La2CuIrO6 (P21/c) was studied in r2SCAN, where its net magnetization equals 0.2 μB per atom.
Within HSE06, Sr2La2MgTi3O12 (P1) is found to have a volume of 12 Å³/atom.
The (012) surface of YAlO3 (Pnma) was studied in r2SCAN, where its γ_surf equals 1.8 J/m^2.
Within Boltzmann equation in r²SCAN, Y3InN2 (P63/mmc) is found to have a r2SCAN BTE coherent share of κ_lat at 300 K of 2.43 % and a mean fractional phonon linewidth ⟨Γ/ω⟩ at T = 300 K from r²SCAN of 2.0 %.
Ge4Se3S (Pmn21) was studied in r²SCAN+rVV10, where its crystal density equals 5.21 g/cm^3, its energy above the convex hull of competing phases equals 75 meV atom⁻¹ and its cohesive energy Ec equals 3.60 eV/atom.
Within HSE06, BiSbTe2S (R3m) is found to have a calculated E_gap of 0.5 eV.
LaZnGeH (P3m1) was studied in r²SCAN+rVV10, where its net magnetization equals 0.0 μB per atom.
Cu2ZnSiTe3S (Cm) was studied in strained cells' stresses (r²SCAN), where its longitudinal elastic constant supplied to AMSET equals 102 GPa.
HfCuSiAs (P4/nmm) was studied in r2SCAN, where its incompressibility equals 136 GPa.
Within r²SCAN+U, Li4Fe(As3O9)2·4H2O (P-1) (remark: the magnetic order is undecided) is found to have a largest atomic magnetic moment of 3.47 μ_B, a magnetization of 0.10 T and an energy gain of the FM state over the most stable alternative spin configuration of 0.0 meV per magnetic atom.
Zn3BeTe4 (P-43m) was studied in r²SCAN0, where its net magnetization equals 0.0 μB per atom.
LiZr2N3 (Cmcm) was studied in HSE06, where its HSE06 lattice thermal conductivity in the a direction at 300 K from the phonon BTE equals 10.86 W/m-K, its lattice thermal conductivity κb at 300 K from HSE06 BTE calculations equals 10.04 W/m-K, its lattice thermal conductivity along the c axis at 300 K (BTE, HSE06) equals 20.99 W/m-K, its Λ50 at 300 K (phonon BTE, HSE06) equals 72.1 nm, its average lattice thermal conductivity without isotope scattering at 300 K from the Boltzmann transport equation using HSE06 equals 14.21 W/m-K and its τ_4ph⁻¹/τ_tot⁻¹ for heat-carrying phonons at T = 300 K (HSE06, Boltzmann equation) equals 9.4 %.